Simulation summary

[r²SCAN] amorphous InGaZnO4 (a-InGaZnO4), In atom (neighbours O at 2.06, 2.13, 2.13, 2.24 and 2.33 Å; nearest metal In at 3.22 Å; 2.09 Å from the defect) at an O vacancy (charge +1; the missing O was bonded to 2 In, 1 Ga and 1 Zn; nearest metals In at 1.8 Å, In at 2.1 Å, Ga at 2.1 Å, Zn at 2.7 Å and In at 3.1 Å) (remark: a learned potential made the glass): net s spin on the atom (in its PAW sphere) = 0.041 electrons, net p spin on the atom (in its PAW sphere) = 0.029 electrons, net d spin on the atom (in its PAW sphere) = 0.011 electrons